DFT results

Compound & Case & Method & Result \\
\hline
gaseous NbCl & name: niobium monochloride & ωB97M-V//ωB97X-D3(BJ) & change in the cation's energy on relaxing from the neutral's geometry -0.11 eV \\
gaseous GaMe2Et & name: ethyldimethylgallium & ωB97M-V//ωB97X-D3(BJ) & change in the cation's energy on relaxing from the neutral's geometry -1.00 eV \\
gaseous SnFI & name: fluoroiodotin & ωB97M-V//ωB97X-D3(BJ) & change in the cation's energy on relaxing from the neutral's geometry -0.38 eV; change in the anion's energy on relaxing from the neutral's geometry -0.22 eV \\
gaseous GeH2Cl & name: chlorogermyl radical & ωB97M-V//ωB97X-D3(BJ) & change in the cation's energy on relaxing from the neutral's geometry -1.00 eV; change in the anion's energy on relaxing from the neutral's geometry -0.78 eV \\